Simulation summary

Crystal  Case  Method  Remark  EB(Au 4f7/2) (EF = 0, calibrated to one experimental line) [eV]  EB(Au 4f7/2) − EB(substrate Au 4f7/2) [eV]
bare Au(111)  surface Au atom (bonded to 9 Au, and to Mo of the adsorbate; 0.1 Å above the adsorbate-free surface's top heavy atom) beside the adsorbed product of the step MoO2Cl2 → MoO2Cl* + Cl*, coverage 0.86 per nm²  PBEsol ΔSCF on r2SCAN+rVV10 geometries  its lab check passed, but had no case like this; the real surface's full reconstruction is left out; the product may have lower forms  83.97  0.03